formula & space group & system & lab value & functional & remark & result \\
\hline
LiSeAsS & Pm & - & - & LDA & - & E$_{onset}$ (α = 10 μm⁻¹) 0.602 eV; refractive index at 589 nm 2.352; refractive index at 193 nm 2.063; k at 193 nm 1.868 \\
ScAgS$_2$ & I$\bar{4}$2d & - & - & HSE12s & - & E$_{onset}$ (α = 10 μm⁻¹) 3.685 eV; R at 589 nm 18.07 %; refractive index at 589 nm 2.479; k at 589 nm 0.000; refractive index at 193 nm 1.782; k at 193 nm 1.335 \\
Zn$_4$SeTe$_3$ & R3m & - & - & CAM-B3LYP & doubtful: the k-mesh, or the interpolation on it, may be too coarse & E$_{onset}$ (α = 10 μm⁻¹) 5.424 eV \\
NaScS2 & P3m1 & - & - & revM11 & - & E$_{onset}$ (α = 10 μm⁻¹) 8.853 eV; R at 589 nm 9.417 %; refractive index at 589 nm 1.885; k at 589 nm 0.000; refractive index at 193 nm 2.126; k at 193 nm 0.000 \\
ZnMgC & P4/mmm & 2 + 2 superlattice & - & GGA-PBEsol & - & E$_{onset}$ (α = 10 μm⁻¹) 1.978 eV; R at 589 nm 34.05 %; refractive index at 589 nm 3.716; k at 589 nm 0.546; refractive index at 193 nm 1.692; k at 193 nm 2.793 \\
Mg3ZnSe2S2 & Pm & 2 + 2 superlattice & - & HSE06 & - & E$_{onset}$ (α = 10 μm⁻¹) 4.680 eV; R at 589 nm 13.41 %; refractive index at 589 nm 2.156; k at 589 nm 0.000; refractive index at 193 nm 2.900; k at 193 nm 1.300 \\
SnGeSe$_4$ & P222$_1$ & 2 + 2 superlattice & - & DD-PBE0 & - & E$_{onset}$ (α = 10 μm⁻¹) 2.783 eV; R at 589 nm 23.64 %; refractive index at 589 nm 2.893; k at 589 nm 0.000; refractive index at 193 nm 1.923; k at 193 nm 1.712 \\
Ga2VPO8 & P-4 & 2 + 2 superlattice & - & HSE06 & - & E$_{onset}$ (α = 10 μm⁻¹) 5.508 eV; R at 589 nm 5.226 %; refractive index at 589 nm 1.593; k at 589 nm 0.000; refractive index at 193 nm 1.575; k at 193 nm 0.166 \\
LaGaTe2 & Pmn21 & - & - & GGA-PBEsol & - & E$_{onset}$ (α = 10 μm⁻¹) 1.528 eV; R at 589 nm 51.09 %; k at 589 nm 2.029; refractive index at 193 nm 0.926; k at 193 nm 2.275 \\
YS$_2$ & Immm & - & - & WC & - & E$_{onset}$ (α = 10 μm⁻¹) 2.985 eV; R at 589 nm 25.57 %; refractive index at 589 nm 3.036; k at 589 nm 0.163; refractive index at 193 nm 2.084; k at 193 nm 1.946 \\
CaCdP & C2/m & - & - & r²SCAN & - & E$_{onset}$ (α = 10 μm⁻¹) 2.024 eV; R at 589 nm 40.97 %; refractive index at 589 nm 4.447; k at 589 nm 0.681; refractive index at 193 nm 1.150; k at 193 nm 1.704 \\
post-perovskite MgGeO3 & Cmcm & - & MgGeO3 (phase not stated): refractive index 1.759 (at 589 nm, greatest principal value) & GGA-PBEsol & - & E$_{onset}$ (α = 10 μm⁻¹) 4.423 eV; R at 589 nm 12.24 %; refractive index at 589 nm 2.076; k at 589 nm 0.000; refractive index at 193 nm 2.350; k at 193 nm 0.365 \\
As1 In2 Li1 S2 & I-4m2 & - & - & HSE06 & - & E$_{onset}$ (α = 10 μm⁻¹) 2.817 eV; R at 589 nm 22.69 %; refractive index at 589 nm 2.802; k at 589 nm 0.202; refractive index at 193 nm 2.285; k at 193 nm 2.146 \\
CdScCsS$_3$ & Cmcm & - & - & GGA-PBEsol & - & E$_{onset}$ (α = 10 μm⁻¹) 2.654 eV; R at 589 nm 24.87 %; refractive index at 589 nm 2.985; k at 589 nm 0.107; refractive index at 193 nm 1.845; k at 193 nm 1.443 \\
Al$_2$SeSBrCl & Pm & 2 + 2 superlattice & - & mTASK & - & E$_{onset}$ (α = 10 μm⁻¹) 6.724 eV; R at 589 nm 8.488 %; refractive index at 589 nm 1.822; k at 589 nm 0.000; refractive index at 193 nm 2.383; k at 193 nm 0.084 \\
SnSiO$_4$ & I4$_1$/a & - & - & HSE06 & - & E$_{onset}$ (α = 10 μm⁻¹) 5.354 eV; R at 589 nm 9.699 %; refractive index at 589 nm 1.905; k at 589 nm 0.000; refractive index at 193 nm 2.127; k at 193 nm 0.402 \\
GeS$_2$ & P4$_2$/nmc & - & GeS2 (amorphous): refractive index 2.1635 (at 532 nm) & GW (G₀W₀@HSE06) & - & E$_{onset}$ (α = 10 μm⁻¹) 5.020 eV; R at 589 nm 16.69 %; refractive index at 589 nm 2.381; k at 589 nm 0.000; refractive index at 193 nm 3.609; k at 193 nm 1.199 \\
HfZr$_2$GeO$_8$ & P$\bar{1}$ & 2 + 2 superlattice & - & r²SCAN & - & E$_{onset}$ (α = 10 μm⁻¹) 4.913 eV; R at 589 nm 14.09 %; refractive index at 589 nm 2.202; k at 589 nm 0.000; refractive index at 193 nm 2.771; k at 193 nm 0.878 \\
Al$_2$InNP$_2$ & P3m1 & - & - & HSE06 & - & E$_{onset}$ (α = 10 μm⁻¹) 3.202 eV; R at 589 nm 23.63 %; refractive index at 589 nm 2.882; k at 589 nm 0.160; refractive index at 193 nm 2.422; k at 193 nm 2.575 \\
Bi$_2$Cd$_2$SrBaH$_2$ & P4mm & 1 + 1 superlattice & - & rev-vdW-DF2 & - & E$_{onset}$ (α = 10 μm⁻¹) 1.458 eV; R at 589 nm 50.47 %; refractive index at 589 nm 4.882; refractive index at 193 nm 0.795; k at 193 nm 1.667 \\
Bi$_2$CaO$_4$ & C2/m & - & - & HSE06 & - & E$_{onset}$ (α = 10 μm⁻¹) 4.258 eV; R at 589 nm 15.78 %; refractive index at 589 nm 2.318; k at 589 nm 0.000; refractive index at 193 nm 2.376; k at 193 nm 1.366 \\
Zn$_4$S$_2$SeTe & I$\bar{4}$ & - & - & r²SCAN & - & E$_{onset}$ (α = 10 μm⁻¹) 3.393 eV; R at 589 nm 22.83 %; refractive index at 589 nm 2.828; k at 589 nm 0.069; refractive index at 193 nm 2.185; k at 193 nm 2.226 \\
AuO & C2/m & - & - & r²SCAN & - & E$_{onset}$ (α = 10 μm⁻¹) 0.717 eV; R at 589 nm 37.29 %; refractive index at 589 nm 3.338; k at 589 nm 1.572; refractive index at 193 nm 1.934; k at 193 nm 1.451 \\
ZnBaO$_2$ & R$\bar{3}$m & - & - & GGA-PBEsol & - & E$_{onset}$ (α = 10 μm⁻¹) 3.499 eV; R at 589 nm 11.39 %; refractive index at 589 nm 2.019; k at 589 nm 0.000; refractive index at 193 nm 1.496; k at 193 nm 1.062 \\